Calculated properties

We ran r2SCAN+U on triclinic Li9Co7O16 [P-1] and found that its E_above_hull is 9 meV atom⁻¹ and its theoretical density is 4.77 g/cm3.
When Pr4O3Br4 [Pmm2] is calculated with r²SCAN, the mean atomic volume is 23.3 A^3/atom.
We ran r²SCAN on Ba2Pd6SnSb [C2/m] and found that its mean Bader charge on barium atoms is 1.36 e, its mean Bader charge on palladium atoms is -0.51 e, its mean Bader charge on tin atoms is 0.35 e and its mean Bader charge on antimony atoms is 0.01 e.
We ran r2SCAN+rVV10 on Ag2CdIBr3 [P1] and found that its m_h at 19° to [001] is 0.57 m₀, its m* of holes at 22° from the normal to (100) is 2.3 m₀ and its hole effective mass m_h* at 22° to the [1−10] axis is 3.6 m₀.
We ran r²SCAN on tetragonal SrPt4Si4 [I422] and found that its E_form is -0.87 eV atom⁻¹.
When Nb2Ni3Pt4 [C2/m] is calculated with r²SCAN, the imaginary part of the interband dielectric function at 0.5 eV is 76, the imaginary part of the interband dielectric function at 0.75 eV is 45, the imaginary part of the interband dielectric function at 1 eV is 37, the imaginary part of the interband dielectric function at 1.25 eV is 41, the imaginary part of the interband dielectric function at 1.5 eV is 34 and the imaginary part of the interband dielectric function at 2 eV is 32.
When orthorhombic Y3Ge2Se [Immm] is calculated with r²SCAN, the E_form is -1.36 eV atom⁻¹.
We ran r2SCAN+rVV10 on FrFeTe2 [Immm] and found that its effective electron mass in the a direction is 1.7 m₀, its effective electron mass in the c direction is 1.9 m₀ and its electron effective mass along [010] is 3.3 m₀.
When monoclinic K2LaPuSe4 [P2/m] is calculated with r2SCAN+rVV10, the mean Bader charge on potassium atoms is 0.80 e, the mean Bader charge on lanthanum atoms is 1.85 e, the mean Bader charge on plutonium atoms is 1.75 e and the mean Bader charge on selenium atoms is -1.30 e.
When CsAgCdF6 [Imma] is calculated with r2SCAN+SOC, the spin splitting ΔE_VB is 0.00 meV, the coefficient α of the SOC-induced valence-band spin splitting is 0.00 eV Å, the CB spin splitting is 0.00 meV and the spin-splitting parameter α of the conduction band is 0.00 eV Å.
When Sr3Cu2FeO9 [P-3m1] is calculated with r²SCAN, the orbital-resolved DOS at E_F for Sr 4d (eV⁻¹ per Sr atom) is 0.033, the orbital-resolved DOS at E_F for Cu 3d (eV⁻¹ per Cu atom) is 0.17, the orbital-resolved DOS at E_F for Fe 3d (eV⁻¹ per Fe atom) is 0.031 and the orbital-resolved DOS at E_F for O 2p (eV⁻¹ per O atom) is 0.67.
We ran r2SCAN+U on AgCuFeF6 [C2/c] and found that its nearest-neighbour bond length d(Fe–F) is 1.89 Å, its nearest-neighbour bond length d(Cu–F) is 1.92 Å and its nearest-neighbour bond length d(Ag–F) is 2.35 Å.
When CuSb2F8 [C2/m] is calculated with r2SCAN+rVV10, the average electron effective mass is 17.00 m₀.
We ran r²SCAN on Y2PdPt4Al3 [P-4m2] and found that its imaginary part of the interband dielectric function at 0.5 eV is 86, its imaginary part of the interband dielectric function at 0.75 eV is 55, its imaginary part of the interband dielectric function at 1 eV is 39, its imaginary part of the interband dielectric function at 1.25 eV is 26, its imaginary part of the interband dielectric function at 1.5 eV is 21 and its imaginary part of the interband dielectric function at 2 eV is 16.
We ran r²SCAN on tetragonal RhZn2 [I41/amd] and found that its main component V_zz of the EFG tensor at Rh is 5.20 ×10²¹ V/m² and its Rh quadrupolar asymmetry parameter η_Q is 0.17.
We ran r²SCAN on tetragonal LiAg2PSe4 [I-4] and found that its mean Bader charge on lithium atoms is 0.88 e, its mean Bader charge on silver atoms is 0.35 e, its mean Bader charge on phosphorus atoms is 0.56 e and its mean Bader charge on selenium atoms is -0.54 e.